Simulation summary

According to r2SCAN, Mn at the coincidence interface of Mo(110) with Si-terminated 3C-SiC(111) (most stable site, one solute atom per 0.84 nm², matched at 6:5 surface cells, rotated by 19.5°, SiC strained by 2.3% and 0.2%) (remark: an idealized interface, with no sites tried inside the SiC) has a shortest Mn–Mo interatomic distance involving the solute of 2.46 angstrom, a shortest Mn–C interatomic distance involving the solute of 2.52 angstrom, a shortest Mn–Si interatomic distance involving the solute of 2.54 angstrom, a net atomic charge of the Mn solute (Bader) of 0.45 e, a μ_Hirshfeld(Mn solute) of 3.44 μ_B and a V_Vor(Mn solute) of 16.9 Å^3.